tetragonal SnHgLi₂ (P4/nmm)
functional: DFT (r2SCAN)
net magnetic moment μ: 0.00 μB/atom

scheelite-type BaWO4 (I41/a)
functional: hybrid DFT (HSE06)
net magnetic moment μ: 0.00 μB/atom

monoclinic GaMnLa₂O₆ (P2₁/c)
functional: DFT (PBE)
net magnetic moment μ: 0.00 μB/atom

Na2Sc2As2O (I4/mmm)
functional: r²SCAN+rVV10
net magnetic moment μ: 0.00 μB/atom